Simulation summary

- Al<sub>16</sub>Co<sub>7</sub>Ti<sub>6</sub> [Fm-3m, cubic], neutral missing Co atom (v<sub>Co</sub>) (site 1 of 2), 29-atom cell, chemical potentials of the pure elements: BLYP (remark: doubtful: it includes the strain energy of another functional's geometry) defect formation energy 1.14 eV
- Ge<sub>2</sub>HfRh<sub>3</sub> [P6<sub>3</sub>/mmc, hexagonal], neutral antisite Hf on the Rh sublattice (Hf<sub>Rh</sub>) (14-fold site), 36-atom cell, chemical potentials of the pure elements: HSE06 (remark: doubtful: it includes the strain energy of another functional's geometry) defect formation energy 1.14 eV
- AuMgSc<sub>2</sub> [P4/mmm, tetragonal], neutral antisite Mg on the Au sublattice (Mg<sub>Au</sub>), 32-atom cell, chemical potentials of the pure elements: TM (remark: doubtful: it includes the strain energy of another functional's geometry) defect formation energy 1.49 eV
- Al<sub>2</sub>EuGe<sub>2</sub> [P-3m1, trigonal], neutral antisite Al on the Ge sublattice (Al<sub>Ge</sub>), 30-atom cell, chemical potentials of the pure elements: PBEsol defect formation energy 1.33 eV
- CaCu<sub>2</sub>MgP<sub>2</sub> [P-3m1, trigonal], neutral interstitial P (P<sub>i</sub>), 24-atom cell, chemical potentials of the pure elements: r²SCAN defect formation energy 2.12 eV
- Al [Fm-3m, cubic], neutral N in an interstitial position (N<sub>i</sub>), 27-atom cell, chemical potentials of the pure elements: r²SCAN (remark: doubtful) defect formation energy -1.00 eV
- Al<sub>4</sub>Cu<sub>7</sub>Ga [P-1, triclinic], neutral missing Al atom (v<sub>Al</sub>) (next to 3 Al, 8 Cu and 1 Ga), 24-atom cell, chemical potentials of the pure elements: PBEsol (remark: doubtful) defect formation energy 1.05 eV
- AsLa<sub>8</sub>P<sub>3</sub>Te<sub>4</sub> [R-3m, rhombohedral], neutral missing La atom (v<sub>La</sub>) (next to 3 P and 3 Te), 32-atom cell, chemical potentials of the pure elements: SevenNet-0 (machine-learned potential) defect formation energy 2.75 eV